Simulation summary

formula & symmetry & theory & remark & energy per atom referenced to the I4/mmm atomic arrangement [meV per atom] \\
\hline
NiCo₂Si₆ & Cmmm, no. 65 & PBEsol & doubtful: it includes the strain energy of another functional's geometry & -3.018 \\
AgZr₂ & Cmcm, no. 63 & EAM (force field) & doubtful: it relaxed to a cell whose proportions differ from the given one's by over 8% & -0.324 \\